Calculated properties

Q: What does r²SCAN+rVV10//rev-vdW-DF2 give for the reaction CH3C(CH2)NCCH* → CH3C(CH)NCCH* + H* on Co/Si-terminated CoSi(100) (remark: not checked against measurements; the slab's lower magnetic state isn't used)?
A: The reaction energy at infinite separation of the adsorbed species is 0.12 eV.

Task: estimate the ωB97M-V//ωB97X-D3(BJ) result for gaseous RuBr2 (name: ruthenium dibromide) (remark: a ground state's spin is unsure).
Answer: change in cation energy upon geometry optimization from the neutral structure -0.39 eV

Task: estimate the LDA result for a 4-layer stack of MoSi2N4 in AbBcBbA BcCaCcB AbBcBbA BcCaCcB stacking (sites lettered from the bottom, anions in capitals) (remark: not checked against measurements; the LDA lacks long-range dispersion).
Answer: binding energy per pair of adjacent layers 9.08 meV/Å²

Task: estimate the TASK on r²SCAN geometries result for the growth-type intrinsic stacking fault (I1) on (0001) in BeO in P63mc (under 2% compressive biaxial strain in the plane, repeated every 51 Å) (remark: not checked against measurements).
Answer: theoretical decrease in band gap 0.033 eV, valence band edge shift with respect to the perfect crystal 0.022 eV and conduction band minimum relative to that of the pristine bulk -0.011 eV

Q: What does transition-state theory on HSE06-D3(BJ)//r²SCAN+rVV10 give for tricarbonyl(trimethylenemethane)ruthenium adsorbed on a full inhibitor layer of acetic acid (bound by AcOH + NH2* → C2H3O2* + NH3; 4.3 per nm²), less one molecule per cell, on amorphous Si3N4 surface with 4.3 NH2 nm⁻² and 4.3 NH nm⁻² (1.16 nm² cell, gas at 10 Pa) (remark: not checked against measurements; one patch of a glass that a learned potential made; the slab has a lower form; with estimated vibrations)?
A: The log10 of the fractional coverage of physisorbed or chemisorbed intact molecules in equilibrium with the gas at 250 °C, not counting reactions is -8.1.

Q: What does PBEsol on r²SCAN geometries give for CZr in Fm-3m?
A: The ΔE_f (against diamond) is -0.93 eV per atom.

Task: estimate the ωB97M-V//ωB97X-D3(BJ) result for gaseous HfF4(OH2) (name: aquatetrafluorohafnium) (remark: DFT may falsely share the charge between the ion's pieces).
Answer: energy change of the cation on relaxation from the neutral geometry (cation consists of weakly bound fragments) -1.71 eV

Task: estimate the r²SCAN+rVV10 result for a freestanding ZrO2 membrane with (110) faces and 6 cation layers, derived from the tetragonal P42/nmc polymorph (indexed on a 3.6 × 3.6 × 5.2 Å cell, with 1 H2O taken up on each face per 26 Å² cell) (remark: not checked against measurements).
Answer: parent-crystal ΔE vs. bulk monoclinic (P21/c) 60.9 meV per cation